DFT results

* perovskite CaTiO3:(Bi,K) with 1 Bi and 1 K on the Ca sublattice, 8 formula units, most stable configuration found, fully relaxed cell, orthorhombic Pmm2: r²SCAN+rVV10 (remark: not checked against measurements; functionals give different space groups) mean bond distance around Ti 1.932 Å, minimum bond length around Ti 1.796 Å, effective number of nearest neighbors around Ti 5.4, maximum titanium offset with respect to its site in the ideal structure 0.21 Å, maximum oxygen offset with respect to its site in the ideal structure 0.49 Å
* anatase TiO2 with 1 Ga for Ti and 1 V for Ti in 16 formula units, lowest arrangement found, stress-free, space group P1: r²SCAN+rVV10 (remark: not checked against measurements) mean bond distance around Ti 1.943 Å, minimum bond length around Ti 1.821 Å, effective number of nearest neighbors around Ti 5.9, maximum titanium offset with respect to its site in the ideal structure 0.17 Å, mean bond distance around V 1.832 Å, minimum bond length around V 1.694 Å